Computed values

Task: estimate the r²SCAN+rVV10 result for a Si dangling bond (backed by one Ge, one O and one Si) near the interface of HfO2/SiO2 on Si0.5Ge0.5(001) strained to Si (0.7 Å into the Si0.5Ge0.5 from interface 1, the upper (001) face of Si0.5Ge0.5 against SiO2, total charge 0, reaction: among the atoms of Si• + H2S, a step that breaks Ge-Si, Hf-S and S-H and forms Si-H and Si-S) (remark: one path at one site in one model; not checked against measurements).
Answer: energy of the reaction-path starting point relative to the neutral dangling bond and H2S at infinite separation -1.33 eV and EFS − E(DB⁰) − E(H2S, gas) -1.27 eV